Calculated properties

Crystal & Theory & Remark & Result \\
\hline
adsorbed F atom on an isolated WS2 monolayer (2H polytype) with both in-plane lattice constants expanded by 2% & rev-vdW-DF2 & not checked against measurements & ΔHf(q = 0) vs F2 gas -0.51 eV \\
single potassium atom adsorbed on a suspended GaSe monolayer & rev-vdW-DF2 & depends on the cell's size; its spin or shape changed in this method; not checked against measurements & ΔHf(q = 0) vs bcc K -0.69 eV \\
adsorbed Ti atom on an isolated MoS2 monolayer (2H polytype) with both in-plane lattice constants expanded by 2% & HSE06 hybrid DFT & not checked against measurements & charge-neutral formation energy, hcp Ti reference 1.60 eV \\
Pb on Se's site in free-standing monolayer 2H-MoSe2 & rev-vdW-DF2 & a lower bound, as the guest's own compounds aren't counted; not checked against measurements & formation energy of the neutral defect under Mo-rich conditions, with μ_Pb referenced to fcc Pb 1.61 eV; formation energy of the neutral defect under Se-rich conditions, with μ_Pb referenced to fcc Pb 2.54 eV \\